Compound & Symmetry & Functional & Remark & Bulk-to-shear modulus ratio & P-wave velocity VP [km/s] & vt [km/s] & Average sound velocity [km/s] & Debye temperature (ΘD) [K] & Minimum lattice contribution to the thermal conductivity [W m-1 K-1] \\
\hline
YMg2Ga2 & I4/mmm & DFT (r2SCAN) & metallic, and in good metals electrons carry most of the heat & 1.38 & 5.35 & 3.25 & 3.59 & 387 & 0.86 \\
SrPtSn2 & Cmcm & DFT (r2SCAN) & metallic, and in good metals electrons carry most of the heat & 2.70 & 3.54 & 1.76 & 1.98 & 198 & 0.44 \\